First-principles data

| Compound | Case | Method | Remark | Vertical transition level for charge -1 to 0 above the VBM of 4H-SiC [eV] | Energy gained by relaxing the defect in charge state 0 from the geometry of charge state -1 [eV] | Configuration coordinate displacement ΔQ for the 0/-1 transition [amu^½ Å] |
|---|---|---|---|---|---|---|
| Si substituting for C close to the interface of SiO2 with the polar 4H-SiC surfaces | interface 2: SiO2 on the (000-1) C-polar face of 4H-SiC, site 3.0 Å into the 4H-SiC, 4 Si neighbours | HSE | one site in one model; one charge is only metastable; this method missed its lab check; includes rebonding | 1.43 | 2.15 | 6.5 |